{"formula": "Bi3SbTe6", "sg": "R-3m", "xc": "r2SCAN+rVV10", "high-frequency edge of the phonon DOS [cm⁻¹]": 155, "⟨ω_ph⟩ [cm⁻¹]": 83, "T_D derived from the average phonon frequency [K]": 159, "max. phononic bandgap width [cm⁻¹]": 0, "vibrational zero-point energy [meV per atom]": 15.4, "specific isochoric heat capacity c_v at T = 298 K [J/g·K]": 0.162}
{"formula": "CaZnGe", "sg": "P-6m2", "xc": "r²SCAN", "a-axis plasma energy [eV]": 2.5, "c-axis plasma frequency [eV]": 1.3}
{"formula": "CoV2O10P2", "sg": "P21/c", "case": "calculated at 300 K", "xc": "r2SCAN+U", "median phonon MFP for thermal transport [nm]": 29, "median v_g (heat carriers) [km s⁻¹]": 3.6, "median relaxation time of heat-carrying phonons [ps]": 6.5}
{"formula": "Nb3S4 (niobium sulfide)", "sg": "P63/m", "xc": "r²SCAN", "plasma frequency [eV]": 1.7, "rms electron speed at E_F [×10⁶ m/s]": 0.19, "electron–phonon coupling-weighted log-average phonon energy ħω_log [meV]": 19, "Allen–Dynes root-mean-square phonon frequency ω_2 [meV]": 24, "EPC constant λ × second moment of the phonon energy ⟨ω²⟩ [meV²]": 440, "phonon energy at 50% of the integrated e-ph coupling strength λ [meV]": 19}